Calculated properties

Ba3In2WO9 (P-3m1) | r2SCAN | ΔE(VB1–VB2): 0.00 eV
TlAuPSe2S (No. 12) | r²SCAN+rVV10 | ΔE(VB1–VB2): 0.48 eV
LaCo3O6 (No. 12) | r²SCAN+U | ΔE(VB1–VB2): 0.14 eV
MgHgSn2As4 (No. 82) | r²SCAN+rVV10 | ΔE(VB1–VB2): 0.00 eV
Na3LaU2N6 (No. 12) | r2SCAN | ΔE(VB1–VB2): 0.65 eV
FrK2Sb (No. 225) | r²SCAN+rVV10 | ΔE(VB1–VB2): 0.00 eV
Rb2KGaBi2 (No. 72) | r²SCAN+rVV10 | ΔE(VB1–VB2): 0.00 eV
CaHfO3 (R-3) | r2SCAN | ΔE(VB1–VB2): 0.00 eV
scheelite SrWO4 (I41/a) | r2SCAN | ΔE(VB1–VB2): 0.00 eV
Cs3Ru2Cl9 (No. 194) | r²SCAN+rVV10 | ΔE(VB1–VB2): 0.00 eV
SrCuSbOSe2 (No. 11) | r2SCAN | ΔE(VB1–VB2): 0.01 eV
Rb3Li2PdF9 (No. 164) | r2SCAN | ΔE(VB1–VB2): 0.01 eV
CaGe2F6 (No. 15) | r2SCAN | ΔE(VB1–VB2): 0.38 eV
CuZn2AsO6 (No. 15) | r2SCAN | ΔE(VB1–VB2): 0.00 eV
C18H14ClF3O2 (P21) | r²SCAN+rVV10 | ΔE(VB1–VB2): 0.05 eV
Cs3AcBi2Se6 (No. 12) | r²SCAN+rVV10 | ΔE(VB1–VB2): 0.02 eV
TlLaCr2O8 (No. 126) | r2SCAN | ΔE(VB1–VB2): 0.00 eV
RbNb(AsO4)2 (No. 12) | r2SCAN | ΔE(VB1–VB2): 0.03 eV
C6H14Cl6N2Pt (No. 166) | r²SCAN+rVV10 | ΔE(VB1–VB2): 0.00 eV
Cs2NaCoO4 (P21/m) | r²SCAN+U | ΔE(VB1–VB2): 0.00 eV
LaInTe2 (No. 166) | r²SCAN+rVV10 | ΔE(VB1–VB2): 1.50 eV
Mg2Hg2SF6 (No. 227) | r2SCAN | ΔE(VB1–VB2): 0.00 eV
K2PbP4O12 (No. 82) | r2SCAN | ΔE(VB1–VB2): 0.87 eV
MgTlSb (No. 62) | r²SCAN+rVV10 | ΔE(VB1–VB2): 0.20 eV